At the DFT (r2SCAN) level, tin-site lead (Pb_Sn) (next to 2 Ge and 2 Si) in Ge4SiSn (space group P1) (1 in 4) shows a substitution energy E_sub of 0.6 eV.

At the DFT (PBEsol) level, Fe2Ni3PtV2 (space group I4mm) shows a magnetic moment of 0.8 μ_B/atom.

At the DFT (PBEsol) level, Ga4MgSr (space group P-6m2) shows a formation energy of -0.4 eV/atom.

According to hybrid DFT (HSE06), Ge6Nb2V (space group C222) has a DOS near EF (about ±0.4 eV) of 0.314 states/eV per atom.

According to r²SCAN+D3(BJ)-ATM, AuBiCa (space group F-43m) has a DOS near EF (about ±0.4 eV) of 0.113 states/eV per atom.

At the PET-OMat-S (machine-learned potential) level, CuNbRu2Ta2(110) (space group P4mm) (8.5 Å film) shows a specific surface energy of 2.0 J m⁻².

At the hybrid DFT (HSE06) level, a neutral vacancy on the indium sublattice (V_In) (site 2 of 2) in Al3In2N8Sc3 (space group P2/m) (32-atom cell) shows a calculated widest band gap in the vicinity of the Fermi level of 2.529 eV and a calculated energy gap between occupied and unoccupied states of 0.000 eV.

At the DFT (r2SCAN) level, a neutral vacancy on the oxygen sublattice (V_O) in CoK2N6NaO12 (space group Fm-3) (44-atom cell, from the pure elements) shows a formation energy E_f of 2.1 eV.